Simulation summary

Br-doped ZnSe (F-43m, 6.25% of Se sites substituted, 1.4×10²¹ cm⁻³), periodic dopants in the neutral charge state, lattice vectors of the r2SCAN-relaxed undoped host, spin-orbit effects omitted by HSE06 on r2SCAN geometries (remark: not checked against measurements) => ratio of doped to pristine band group velocity at the Fermi level, with supercell folding corrected for 1, unfolded-band spectral weight at k_F 95 %, contribution of bromine orbitals to the band on the Fermi surface (FS) 3.5 %, Fermi-surface band character from the original atom on the dopant site, before substitution 2.7 %
GaSb (F-43m) with Al replacing 3.12% of the Ga atoms (5.5×10²⁰ cm⁻³), neutral dopant repeated periodically, cell clamped at the dopant-free r2SCAN+rVV10 lattice, SO coupling ignored by LAK on r2SCAN geometries (remark: not checked against measurements) => conduction-band velocity normalised to the undoped value, after correction for supercell folding, at the energy to which one electron per dopant would fill the band 0.99, spectral weight of the unfolded conduction band at the level corresponding to one electron per dopant 99 %, Al character of the CB (at E_F for 1 e⁻ per dopant) 0.6 %, host CB weight on the substitution site before doping (at E_F for one electron per dopant) 1.5 %